Simulation summary

alpha-quartz SiO2, As_O defect, total magnetic moment 1 μB for q = +2 and 0 μB for q = +1, metastable configuration at q = +1; HISS (remark: it has rearranged away from the named sites; a lower state was found; such values missed their lab check); emission FWHM at 0 K for electron capture in charge state +2: 0.61 eV; emission bandwidth at 0 K for hole capture by a center of charge +1: 0.60 eV